Calculated properties

Within r2SCAN meta-GGA, TmAu₄ (I4/m, no. 87) is found to have a ħω_p (intraband, unscreened) of 5.15 eV, a first (lowest) plasmon energy of 11.69 eV, a negative of the ratio of the real to the imaginary part of the permittivity at 633 nm of 0.20, a solar absorptivity of the opaque material of 40 %, a VLT (10 nm film) of 21 % and a hyperbolic bandwidth of 0.00 eV.

Within r2SCAN meta-GGA, Mg₅AgAu₂ (Pbam, no. 55) is found to have a resistivity × MFP, worst axis of 13.4 ×10⁻¹⁶ Ω m².

Within r2SCAN meta-GGA, SrLaCuSi₃ (Fmmm, no. 69) is found to have a ħω_p (intraband, unscreened) of 2.60 eV, a minimum unscreened plasma energy over polarizations of 1.97 eV, a first (lowest) plasmon energy of 13.72 eV, a solar absorptivity of the opaque material of 56 %, a VLT (10 nm film) of 29 % and a hyperbolic bandwidth of 0.00 eV.

HfPt5Zn2 (I4/mmm) was studied in r2SCAN meta-GGA, where its mean Hf Bader volume equals 11.4 Å3, its mean Pt Bader volume equals 17.9 Å3 and its mean Zn Bader volume equals 10.2 Å3.

GdCu3Fe4O12 (Im-3) was studied in r²SCAN+U shifted to the HSE06 gap, where its α at 589 nm (direct transitions only) equals 2.2 per μm and its ideal solar cell efficiency for a 0.5 μm thick absorber with direct absorption only equals 20.8 %.

KNa2 (P63/mmc) was studied in r2SCAN meta-GGA, where its 3p-projected electron count per K site in the occupied bands equals 6.0 and its occupied K 3p band center relative to the Fermi level equals -16.03 eV.

Sc₄Ir₇Ge₆ (Im3̄m, no. 229) was studied in r2SCAN meta-GGA, where its electronic density of states at the Fermi level N(EF) equals 0.38 per eV per atom.

Hf₃NiBe₂Al₃ (P6̄2m, no. 189) was studied in r2SCAN meta-GGA, where its DOS at EF with SOC equals 0.31 per eV per atom and its cohesive energy with SOC equals 5.10 eV atom⁻¹.

Within r2SCAN meta-GGA, Ti₂CSe (P6₃/mmc, no. 194) is found to have a Ti 3d partial density of states at the Fermi level per eV per Ti atom of 0.51, a C 2p partial density of states at the Fermi level per eV per C atom of 0.025 and a Se 4p partial density of states at the Fermi level per eV per Se atom of 0.036.

Within r²SCAN+U, Ac₂FeSnO₆ (P2₁/c, no. 14) is found to have a calculated energy band gap of 2.2 eV.

Within r²SCAN+rVV10, Cd₃PCl₃ (Pnma, no. 62) is found to have a ΔEf of -1.0 eV atom⁻¹.

Na₂Cr₂TiTe₆ (C2/m, no. 12) was studied in r²SCAN+rVV10, where its Cr 3d partial density of states at the Fermi level per eV per Cr atom equals 0.051, its Ti 3d partial density of states at the Fermi level per eV per Ti atom equals 0.86, its Te 5s partial density of states at the Fermi level per eV per Te atom equals 0.002 and its Te 5p partial density of states at the Fermi level per eV per Te atom equals 0.026.

Zr₂Fe₂Ir₂GaAl (P4̄m2, no. 115) was studied in r2SCAN meta-GGA, where its resistivity × MFP, worst axis equals 28.6 ×10⁻¹⁶ Ω m².

Cs₂TeO₂F₄ (C2/m, no. 12) was studied in r²SCAN shifted to the HSE06 gap, where its RI at 589 nm (28° from the c axis) equals 1.56, its refractive index nb at 589 nm equals 1.58 and its refractive index at 589 nm for light polarized at 31° to a equals 1.66.

Ag5GaAl2 (Immm) was studied in r2SCAN meta-GGA, where its ħω_p (intraband, unscreened) equals 7.07 eV, its minimum unscreened plasma energy over polarizations equals 6.36 eV, its first (lowest) plasmon energy equals 9.38 eV, its negative of the ratio of the real to the imaginary part of the permittivity at 633 nm equals 1.1, its solar absorptivity of the opaque material equals 20 % and its VLT (10 nm film) equals 19 %.

The 99Ru Mössbauer spectrum of MgTiRuRh (F4̄3m, no. 216) was studied in r2SCAN meta-GGA, where its Ru IS vs. Ru metal equals -0.22 mm/s and its nuclear quadrupole coupling constant of ruthenium equals 0.00 mm/s.

Within r²SCAN+rVV10, TlCaCdBr5 (C2/c) is found to have a mean Bader effective charge QB of Tl of 0.73 e, a mean Bader effective charge QB of Ca of 1.57 e, a mean Bader effective charge QB of Cd of 1.04 e and a mean Bader effective charge QB of Br of -0.67 e.

Within r²SCAN+rVV10, C₇H₉ClN₄O₂ (P1̄, no. 2) is found to have an elastic modulus c44 of 4.3 GPa, an elastic modulus c55 of 9.8 GPa, an elastic modulus c66 of 7.2 GPa, an elastic modulus c14 of 1.3 GPa, an elastic modulus c15 of 1.9 GPa and an elastic modulus c16 of 3.5 GPa.

Within r2SCAN meta-GGA, AgAu7Al2 (I4/mmm) is found to have a reflectance at a wavelength of 450 nm of 66 %, a reflectance at a wavelength of 550 nm of 83 %, a reflectance at a wavelength of 633 nm of 87 % and a reflectance at a wavelength of 650 nm of 88 %.

Within r²SCAN+U, ZnMn₁₁O₁₆ (C222, no. 21) is found to have a 3d-projected electron count per Zn site in the occupied bands of 9.9, an occupied Zn 3d band center relative to the valence band maximum of -5.40 eV, a 3d-projected electron count per Mn site in the occupied bands of 5.0, an occupied Mn 3d band center relative to the valence band maximum of -3.41 eV, a 2p-projected electron count per O site in the occupied bands of 5.1 and an occupied O 2p band center relative to the valence band maximum of -3.86 eV.

Zr2Fe3Co (P63/mmc) was studied in r2SCAN meta-GGA, where its net magnetic moment μ equals 1.2 Bohr magnetons per atom.

Ca₃Ga₂Si₄ (C2/m, no. 12) was studied in r2SCAN meta-GGA, where its mean imaginary dielectric constant ε₂ due to interband transitions at wavelengths of 800 to 2500 nm equals 22.

BaLu2CuO5 (Pnma) was studied in r2SCAN meta-GGA, where its shear modulus G equals 76.1 GPa, its Young modulus equals 193 GPa, its Poisson coefficient equals 0.27, its calculated density equals 8.87 g/cm3, its B equals 139 GPa and its universal anisotropy index (5G_V/GR + KV/KR − 6) equals 0.45.

La₃CS₂ (Fddd, no. 70) was studied in r2SCAN meta-GGA, where its occupied S 3p band center relative to the Fermi level equals -4.21 eV.